Calculated properties

With GGA-PBEsol, we obtain for Ge2Si3Sn(11-20) surface (space group P3m1) (8.0-Å-thick slab passivated with hydrogen) an IP of 4.56 eV.